Calculations on the reaction Si-C + H2S → Si-SH + H-C of one molecule with one Si-C bond in non-crystalline SiC hydrogenated to 42 at.% H (cell formula Si40C44H60) (at one 1.9 Å bond picked for a low transition state, with the attacked Si bonded to 4 C, and the leaving C to 4 Si at angles of 86°, 121° and 122° to the bond) with r²SCAN+rVV10 (remark: the glass is a bond-switching model; rough, as the saddle's unstable mode wasn't resolved) yield a zero-point energy correction to the transition-state energy relative to the free gas and the empty glass of 0.07 eV.